wurtzite aluminum nitride, H interstitial (H_i), charge +1, atom: Al with 4 N at 1.83 to 2.09 Å and 3 Al at 2.59 Å, 2.0 Å from the defect by PBEsol ΔSCF on r2SCAN geometries (remark: such values missed their lab check, which had only other elements) -> Al 2p core-level shift (CLS) referenced to the ideal bulk crystal 0.89 eV